Simulation summary

CH2CHNCCH2 on the Co/Si-terminated (110) surface of CoSi2 / r²SCAN+rVV10//rev-vdW-DF2 (remark: the same calculation in rev-vdW-DF2 missed its lab check; the surface itself rearranges) / adsorption energy (negative if bound): -3.44 eV / formation energy (against CH4(g), NH3(g) and H2(g)): 4.44 eV
H2O adsorbed on the (0001) surface of ruthenium precovered with 1.3 dmpd per nm², 1.59 nm² cell, dmpd: 2,4-dimethylpentadienyl / RPBE//rev-vdW-DF2 (remark: the same calculation in rev-vdW-DF2 missed its lab check on clean surfaces) / adsorption energy (negative if bound): -0.08 eV
adsorbed N2 on Ir(111) with preadsorbed Cl at 7.8 atoms/nm², 1.03 nm² surface supercell / optB88-vdW//rev-vdW-DF2 (remark: the same calculation in rev-vdW-DF2 missed its lab check on clean surfaces; the layer rearranges into a higher form than its reference, and a lower one may exist; the search may have missed a lower arrangement of the layer) / adsorption energy (negative if bound): -0.28 eV / change in adsorption energy from the clean surface (positive if weaker): 0.32 eV
AlI3 on Al-terminated NiAl(100) / RPBE//rev-vdW-DF2 (remark: the same calculation in rev-vdW-DF2 missed its lab check; some starts fell apart, so it may be short-lived) / adsorption energy (negative if bound): -1.82 eV / formation energy (against Al(s), HI(g) and H2(g)): -4.50 eV
CH3OH adsorbed on Rh(111) precovered with hexafluoroacetylacetonate at 1.3 per nm², 1.57 nm² cell, hfac: hexafluoroacetylacetonate / r²SCAN+rVV10//rev-vdW-DF2 (remark: the same calculation in rev-vdW-DF2 missed its lab check on clean surfaces; the slab's lower magnetic state isn't used) / adsorption energy (negative if bound): -1.34 eV